compound, symmetry, case, theory, remark, core-level N 1s binding-energy shift (relative to N on O's site at charge -1) [eV]
monoclinic zirconium(IV) oxide, #14, "Hf–N defect pair (HfZr–NO), charge -1, on the O site with 4 Zr at 2.15 to 2.27 Å, atom: N with 3 Zr at 2.12 to 2.19 Å, 1 Hf at 2.18 Å and 4 O at 2.60 to 2.72 Å, part of the defect", PBEsol ΔSCF on r2SCAN geometries, such values missed their lab check, -0.01